Task: estimate the r2SCAN+rVV10 result for 1L SnO on a Ni (100) electrode.
Answer: work of adhesion W_adh for rigid separation 1.964 J m⁻², interface distance d 2.157 angstrom, work function Φ of the contact 5.005 eV and ΔE_vac on adding the sheet -0.977 eV

Q: What does DFT-r2SCAN give for TiN on ZnO(000-1)?
A: The interface energy E_int is -1.01 J m⁻².